r2SCAN+rVV10 gives Ba₆N₃Br₂Cl [C2/m, monoclinic] a splitting of the top two valence bands of 0.00 eV.
r2SCAN+rVV10 predicts that CaSb₃O₄Br₃ [I4mm, tetragonal] has a splitting of the top two valence bands of 0.62 eV.
r2SCAN gives MgCdSnF6 [P312] a splitting of the top two valence bands of 2.43 eV.
r2SCAN+rVV10 gives the cesium rubidium lead bromide CsRbPbBr₄ [I4mm, tetragonal] a splitting of the top two valence bands of 1.16 eV.
r2SCAN gives LiCuHfSeS₂ [Cmcm, orthorhombic] a splitting of the top two valence bands of 0.25 eV.
r2SCAN gives the hafnium palladium indium antimonide Hf₂Pd₂InSb [I4̄2d, tetragonal] a splitting of the top two valence bands of 0.00 eV.
r2SCAN+rVV10 predicts that the francium hafnium sulfide Fr₂HfS₃ [Cmcm, orthorhombic] has a splitting of the top two valence bands of 0.01 eV.
r2SCAN predicts that 4BS (Pb₅O₄(SO₄)) has a splitting of the top two valence bands of 0.00 eV.
r2SCAN gives type-II clathrate Si [Fd3̄m, cubic] a splitting of the top two valence bands of 0.02 eV.
r2SCAN+rVV10 predicts that C₁₄H₁₈O₃ [P2₁, monoclinic] has a splitting of the top two valence bands of 0.00 eV.
r2SCAN+rVV10 gives Cs5S3 [I4/m] a splitting of the top two valence bands of 0.00 eV.
r2SCAN+rVV10 predicts that TaOBrCl₂ [C2/m, monoclinic] has a splitting of the top two valence bands of 0.02 eV.
r2SCAN+rVV10 predicts that SrIn2S4 [Cccm] has a splitting of the top two valence bands of 0.00 eV.
r2SCAN+rVV10 predicts that the strontium bismuth aluminum telluride Sr₂BiAlTe₅ [Cmc2₁, orthorhombic] has a splitting of the top two valence bands of 0.09 eV.
r2SCAN gives La2CuInS5 [Pnma] a splitting of the top two valence bands of 0.00 eV.
r2SCAN gives RbGaO2 [I-42d] a splitting of the top two valence bands of 0.00 eV.
r2SCAN gives Li2CdZnF6 [R3] a splitting of the top two valence bands of 0.00 eV.
r2SCAN predicts that LaInOSe₂ [P4/nmm, tetragonal] has a splitting of the top two valence bands of 0.00 eV.
r2SCAN+rVV10 gives Cs₂TeS₂ [Cmc2₁, orthorhombic] a splitting of the top two valence bands of 0.15 eV.
r2SCAN predicts that the lithium lead uranium oxide Li₂PbUO₆ [R3, rhombohedral] has a splitting of the top two valence bands of 0.28 eV.
r2SCAN predicts that LaPS [Pnma, orthorhombic] has a splitting of the top two valence bands of 0.00 eV.
r2SCAN+rVV10 predicts that the lithium silver bromide LiAg₃Br₄ [I4̄2m, tetragonal] has a splitting of the top two valence bands of 0.00 eV.
r2SCAN gives LiAsO3 [C2/c] a splitting of the top two valence bands of 0.01 eV.
r2SCAN predicts that the scandium fluoride ScF₃ [P6/mmm, hexagonal] has a splitting of the top two valence bands of 0.00 eV.
r2SCAN predicts that AgPdSbS₃ [P2₁2₁2₁, orthorhombic] has a splitting of the top two valence bands of 0.00 eV.
r2SCAN predicts that Rb3CuSi4 [Pmmn] has a splitting of the top two valence bands of 0.00 eV.
r2SCAN+rVV10 gives C₁₂H₁₈O₂S [C2, monoclinic] a splitting of the top two valence bands of 0.00 eV.
r2SCAN+rVV10 gives K₅CuPoO₂ [P4/mmm, tetragonal] a splitting of the top two valence bands of 0.00 eV.
r2SCAN+rVV10 gives WSe2 [P-6m2] a splitting of the top two valence bands of 0.12 eV.
r2SCAN predicts that Sr₂SiF₈ [C2/m, monoclinic] has a splitting of the top two valence bands of 0.10 eV.
r2SCAN predicts that the strontium zinc titanium oxide SrZn₃Ti₄O₁₂ [Im3̄, cubic] has a splitting of the top two valence bands of 0.00 eV.
r2SCAN+rVV10 predicts that C₄H₄Mo₂N₂O₆ [Pbca, orthorhombic] has a splitting of the top two valence bands of 0.00 eV.